Computed values

Formula, Space group, Case, Functional, Result
rhombohedral Co8GeSi7, #146, +5.4% shear strain between [0001] and [1-100], MACE-MPA-0 (machine-learned potential), energy difference ΔE with respect to the unstrained lattice 12.01 meV per atom; τ 6.429 GPa
W2Mo2Ge3Si5, Pm, "+3% uniaxial strain along [010], other dimensions held", MACE-MPA-0 (machine-learned potential), "energy difference ΔE with respect to the unstrained lattice 18.28 meV per atom; σ (uniaxial, tension positive) 13.14 GPa"
rhombohedral cadmium zinc oxide (CdZnO2), #160, +2% uniaxial strain along [0001], GGA-PBE, "energy difference ΔE with respect to the unstrained lattice 2.425 meV per atom; σ (uniaxial, tension positive) 2.802 GPa"
orthorhombic intermetallic WMo, #74, "+2.4% uniaxial strain along [010], other dimensions held", EAM (force field), "energy difference ΔE with respect to the unstrained lattice 13.26 meV per atom; σ (uniaxial, tension positive) 11.01 GPa"
rhombohedral Cu3SSe3Ta, #160, "+1.5% biaxial strain in the (11-20) plane, other dimensions held", GGA-PBEsol, "energy difference ΔE with respect to the unstrained lattice 2.452 meV per atom; average in-plane normal stress (+ tensile, − compressive) 1.356 GPa"
cubic potassium tantalum oxide (KTaO3), #221, -3.6% biaxial strain in the (001) plane, SCAN, "energy difference ΔE with respect to the unstrained lattice 60.12 meV per atom; average in-plane normal stress (+ tensile, − compressive) -23.53 GPa"
cubic GeSiV6, #200, -0.5% uniaxial strain along [001], PET-OMat-S (machine-learned potential), "energy difference ΔE with respect to the unstrained lattice 0.181 meV per atom; σ (uniaxial, tension positive) -0.763 GPa"
HgZn3Te4, P3m1, -1.5% biaxial strain in the (11-20) plane, PET-MAD-S 1.6 (machine-learned potential), "energy difference ΔE with respect to the unstrained lattice 3.360 meV per atom; average in-plane normal stress (+ tensile, − compressive) -1.226 GPa"